We ran HSE on a substitutional titanium impurity at the aluminum site (Ti_{Al}) in wurtzite AlN (charge -1, spin 1, about C3v symmetry, nucleus: Al with 4 N at 1.83 to 1.90 Å, 3.15 Å from the atom with the most spin, mean of 6 alike) (remark: the isotropic part lacks core polarization) and found that its principal ²⁷Al hyperfine coupling of smallest magnitude is 7.28 MHz, its aluminum-27 A-tensor principal value ranked second by magnitude is 7.96 MHz and its ²⁷Al principal hyperfine constant A_ii (largest in magnitude) is 9.60 MHz.
We ran HSE on C on Al's site next to F on O's site in alpha-Al2O3 (R-3c) (charge +1, spin 1/2, about C1 symmetry, nucleus: Al with 6 O at 1.76 to 2.17 Å, 3.14 Å from the atom with the most spin) (remark: the isotropic part lacks core polarization) and found that its principal ²⁷Al hyperfine coupling of smallest magnitude is 11.8 MHz, its aluminum-27 A-tensor principal value ranked second by magnitude is 12.0 MHz and its ²⁷Al principal hyperfine constant A_ii (largest in magnitude) is 16.0 MHz.